Computed values

Formula, Space group, System, Method, Remark, Isotropic part of the nitrogen-14 hyperfine tensor [MHz], Nitrogen-14 anisotropic hyperfine parameter (A∥ − a)/2 [MHz], e²Qq/h (¹⁴N) [MHz], net spin within the atom's Voronoi cell [electrons]
wurtzite aluminum nitride, No. 186, "Ge_Al-Y_Al associate, charge 0, spin 1/2, about C1 symmetry, nucleus: N with 3 Al at 1.87 to 1.91 Å and 1 Ge at 1.96 Å, 1.96 Å from the atom with the most spin", PBEsol on HSE06 geometries, this charge is never the stable one, 57.2, 4.16, 1.62, 0.105